Computed values

CdZnTe2 (Pmc21), (110) surface, 7.7 Å film by HSE12 (remark: doubtful: it includes the strain energy of another functional's geometry) → surface energy per unit area 0.22 J/m2
(11-20) CaNiSi2 surface (P63/mmc, #194), t_film = 5.8 Å by HSE06 (remark: doubtful: it includes the strain energy of another functional's geometry) → surface energy per unit area 1.15 J/m2
(1 1 0) V3Al surface (P4/mmm, #123), t_film = 8.6 Å by LDA (remark: doubtful: it includes the strain energy of another functional's geometry) → surface energy per unit area 2.63 J/m2
(0 1 0) CoTiRhSe4 surface (Cm, #8), t_film = 5.2 Å by r2SCAN → surface energy per unit area 0.75 J/m2
(1 0 0) SrTeF6 surface (C2/m, #12), t_film = 8.9 Å by HISS+SOC (remark: doubtful: it includes the strain energy of another functional's geometry) → surface energy per unit area 0.04 J/m2
(0 1 0) MnCoB2 surface (Pmc21, #26), t_film = 4.0 Å by PBEsol → surface energy per unit area 3.13 J/m2
(1 1 0) RuPdAs surface (F-43m, #216), t_film = 8.1 Å by GAM (remark: doubtful: it includes the strain energy of another functional's geometry) → surface energy per unit area 0.94 J/m2
(0 1 0) La3PtCu surface (C2/m, #12), t_film = 8.1 Å by SG4 (remark: doubtful: it includes the strain energy of another functional's geometry) → surface energy per unit area 1.10 J/m2
(1 0 0) SrPdSi3 surface (I4mm, #107), t_film = 6.4 Å by r²SCAN+SOC (remark: doubtful: it includes the strain energy of another functional's geometry) → surface energy per unit area 0.92 J/m2
ZrAu2 (I4/mmm), (110) surface, 10.0 Å film by PBEsol → surface energy per unit area 1.30 J/m2
(0 1 0) HfW2RuO8 surface (Cmm2, #35), t_film = 6.9 Å by r²SCAN+rVV10 → surface energy per unit area 1.45 J/m2
(1 0 0) Ba5RhAu2 surface (Pbam, #55), t_film = 9.0 Å by r2SCAN → surface energy per unit area 0.28 J/m2